Calculated properties

## Sc10Sb5As3Se2 (Pm)
PET-OMAD-S (machine-learned potential) results
shear modulus (Hill average): 44.07 GPa
Young's modulus (Hill average): 110.8 GPa
highest zone-centre vibration of the computed cell: 260.9 cm⁻¹
energy of mixing from Sc5Sb4Se and Sc5As4Se in the I4/m structure: 21.57 meV/atom
Poisson's ratio (Hill average): 0.257
longitudinal speed of sound in a polycrystal: 4.995 km/s

## cubic BaCuSi (P213, No. 198)
PET-MAD-S 1.6 (machine-learned potential) results
shear modulus (Hill average): 25.70 GPa
Young's modulus (Hill average): 67.06 GPa
elastic constant C11: 87.71 GPa
elastic constant C12: 42.05 GPa
elastic constant C44: 27.81 GPa
Poisson's ratio (Hill average): 0.305

## triclinic PdPt3Te7Se (P1, No. 1)
DFT-r2SCAN results
remark: doubtful: differences from other cells or methods may come from unequal k-meshes, smearings or other settings
shear modulus (Hill average): 30.31 GPa
Young's modulus (Hill average): 82.22 GPa

## orthorhombic TaNb2W2Mo (Cmmm, No. 65)
PET-OMat-S (machine-learned potential) results
shear modulus (Hill average): 62.66 GPa
Young's modulus (Hill average): 172.1 GPa
Poisson's ratio (Hill average): 0.373
longitudinal speed of sound in a polycrystal: 4.788 km/s
transverse speed of sound in a polycrystal: 2.155 km/s
elastic Debye temperature: 281.2 K

## monoclinic InAl3As3P (Pm, No. 6)
DFT-PBEsol results
shear modulus (Hill average): 37.24 GPa
Young's modulus (Hill average): 95.11 GPa
energy of mixing from InAl3As4 and InAl3P4 in the Pmm2 structure: 3.421 meV/atom
Poisson's ratio (Hill average): 0.277
Vickers hardness (empirical estimate): 5.623 GPa
longitudinal speed of sound in a polycrystal: 5.494 km/s

## AgCu2Sn4 (R-3m)
PET-MAD-S 1.6 (machine-learned potential) results
shear modulus (Hill average): 27.37 GPa
Young's modulus (Hill average): 72.80 GPa
elastic constant C11: 103.2 GPa
elastic constant C12: 55.70 GPa
elastic constant C13: 50.20 GPa
elastic constant C33: 125.0 GPa

## honeycomb layered Na3SbCo2O6
PET-OMat-S (machine-learned potential) results
remark: doubtful: the cell is unstable against strain in DFT
shear modulus (Hill average): 58.08 GPa
Young's modulus (Hill average): 145.4 GPa
Poisson's ratio (Hill average): 0.252
longitudinal speed of sound in a polycrystal: 5.988 km/s
transverse speed of sound in a polycrystal: 3.449 km/s
elastic Debye temperature: 505.6 K

## tetragonal Hf8MoW3Pb4 (I4/mmm, No. 139)
PET-OMat-S (machine-learned potential) results
remark: doubtful: it relaxed to a cell whose proportions differ from the given one's by over 8%
shear modulus (Hill average): 34.91 GPa
Young's modulus (Hill average): 92.76 GPa
highest zone-centre vibration of the computed cell: 183.4 cm⁻¹
energy of mixing from Hf2MoPb and Hf2WPb in the P4/mmm structure: 1.019 meV/atom
Poisson's ratio (Hill average): 0.329
longitudinal speed of sound in a polycrystal: 3.098 km/s

## rhombohedral LaYGeSe (R3m, No. 160)
PET-MAD-S 1.6 (machine-learned potential) results
shear modulus (Hill average): 35.77 GPa
Young's modulus (Hill average): 88.93 GPa
elastic constant C11: 101.3 GPa
elastic constant C12: 28.97 GPa
elastic constant C13: 39.79 GPa
elastic constant C33: 99.94 GPa

## trigonal BaBePH (P3m1, No. 156)
DFT-HSE06 results
shear modulus (Hill average): 46.94 GPa
Young's modulus (Hill average): 112.5 GPa
elastic constant C11: 128.2 GPa
elastic constant C12: 27.44 GPa
elastic constant C13: 33.93 GPa
elastic constant C33: 113.0 GPa

## BaSrO2 (P4/mmm)
DFT-PBEsol results
shear modulus (Hill average): 45.76 GPa
Young's modulus (Hill average): 116.2 GPa
elastic constant C11: 143.0 GPa
elastic constant C12: 59.72 GPa
elastic constant C13: 49.27 GPa
elastic constant C33: 154.9 GPa

## orthorhombic In4PAs3 (Pmn21, No. 31)
PET-MAD-S 1.6 (machine-learned potential) results
shear modulus (Hill average): 25.38 GPa
Young's modulus (Hill average): 66.40 GPa
Poisson's ratio (Hill average): 0.308
Vickers hardness (empirical estimate): 3.832 GPa
longitudinal speed of sound in a polycrystal: 4.133 km/s
transverse speed of sound in a polycrystal: 2.177 km/s

## tetragonal BeHg3S4 (I-42m, No. 121)
PET-OMat-S (machine-learned potential) results
shear modulus (Hill average): 24.09 GPa
Young's modulus (Hill average): 63.51 GPa
elastic constant C11: 78.57 GPa
elastic constant C12: 47.50 GPa
elastic constant C13: 48.60 GPa
elastic constant C33: 77.09 GPa

## monoclinic Cs6K4AgAuBi4 (C2/m, No. 12)
PET-MAD-S 1.6 (machine-learned potential) results
shear modulus (Hill average): 6.33 GPa
Young's modulus (Hill average): 16.49 GPa
highest zone-centre vibration of the computed cell: 162.7 cm⁻¹
energy of mixing from Cs3K2AuBi2 and Cs3K2AgBi2 in the R-3m structure: -0.185 meV/atom
Poisson's ratio (Hill average): 0.303
longitudinal speed of sound in a polycrystal: 2.099 km/s

## tetragonal CsRbMgI4 (I4mm, No. 107)
DFT-r2SCAN results
shear modulus (Hill average): 5.42 GPa
Young's modulus (Hill average): 14.31 GPa
energy of mixing from Cs2MgI4 and Rb2MgI4 in the I4/mmm structure: 1.428 meV/atom
longitudinal speed of sound in a polycrystal: 2.287 km/s

## orthorhombic Ti3InO (Cmcm, No. 63)
MACE-MPA-0 (machine-learned potential) results
shear modulus (Hill average): 56.93 GPa
Young's modulus (Hill average): 148.7 GPa
highest zone-centre vibration of the computed cell: 448.8 cm⁻¹
Poisson's ratio (Hill average): 0.306
longitudinal speed of sound in a polycrystal: 5.755 km/s
transverse speed of sound in a polycrystal: 3.043 km/s

## monoclinic Sn5Ge4Si (Cm, No. 8)
MACE-MPA-0 (machine-learned potential) results
shear modulus (Hill average): 17.30 GPa
Young's modulus (Hill average): 46.15 GPa
Poisson's ratio (Hill average): 0.334
Vickers hardness (empirical estimate): 2.612 GPa

## Pd8AuSn2 (Immm)
MACE-MPA-0 (machine-learned potential) results
shear modulus (Hill average): 39.26 GPa
Young's modulus (Hill average): 107.2 GPa
Poisson's ratio (Hill average): 0.365
longitudinal speed of sound in a polycrystal: 4.035 km/s
transverse speed of sound in a polycrystal: 1.862 km/s
elastic Debye temperature: 242.2 K

## Pt3Cu2 (P4/m)
MEAM (force field) results
shear modulus (Hill average): 51.50 GPa
Young's modulus (Hill average): 142.7 GPa
elastic constant C11: 284.9 GPa
elastic constant C12: 192.5 GPa
elastic constant C13: 182.3 GPa
elastic constant C33: 221.1 GPa

## monoclinic AlGaPSb (Pm, No. 6)
DFT-PBEsol results
shear modulus (Hill average): 35.18 GPa
Young's modulus (Hill average): 89.42 GPa
highest zone-centre vibration of the computed cell: 416.0 cm⁻¹
energy of mixing from Ga2PSb and Al2PSb in the Pmn21 structure: 3.514 meV/atom
Poisson's ratio (Hill average): 0.271
Vickers hardness (empirical estimate): 5.313 GPa

## cubic Nb3Co (Pm-3n, No. 223)
MACE-MPA-0 (machine-learned potential) results
shear modulus (Hill average): 67.81 GPa
Young's modulus (Hill average): 183.3 GPa
elastic constant C11: 361.7 GPa
elastic constant C12: 128.3 GPa
elastic constant C44: 46.37 GPa
highest zone-centre vibration of the computed cell: 288.2 cm⁻¹

## monoclinic MnPtCo2Ni4B8 (Cm, No. 8)
MACE-MPA-0 (machine-learned potential) results
shear modulus (Hill average): 87.53 GPa
Young's modulus (Hill average): 234.4 GPa
highest zone-centre vibration of the computed cell: 770.3 cm⁻¹
Poisson's ratio (Hill average): 0.339
longitudinal speed of sound in a polycrystal: 6.457 km/s
transverse speed of sound in a polycrystal: 3.188 km/s

## monoclinic Y2ScNiZn2 (P2/m, No. 10)
MACE-MPA-0 (machine-learned potential) results
shear modulus (Hill average): 36.03 GPa
Young's modulus (Hill average): 91.97 GPa
energy of mixing from Sc3NiZn2 and Y3NiZn2 in the Cmmm structure: 25.68 meV/atom
Poisson's ratio (Hill average): 0.276
longitudinal speed of sound in a polycrystal: 4.564 km/s
transverse speed of sound in a polycrystal: 2.537 km/s

## triclinic In5As2P2Sb (P1, No. 1)
GFN1-xTB (tight binding) results
shear modulus (Hill average): 16.11 GPa
Young's modulus (Hill average): 44.12 GPa
highest zone-centre vibration of the computed cell: 332.3 cm⁻¹
energy of mixing from In5As4Sb and In5P4Sb in the I-4 structure: -13.63 meV/atom
Poisson's ratio (Hill average): 0.370
Vickers hardness (empirical estimate): 2.432 GPa